HSE06 hybrid DFT predicts that CdMgO<sub>2</sub> (space group No. 36) has a theoretical energy gap of 2.0 eV.

HSE06 hybrid DFT predicts that Cu<sub>3</sub>VSe<sub>4</sub> (space group No. 44) has a theoretical energy gap of 0.0 eV.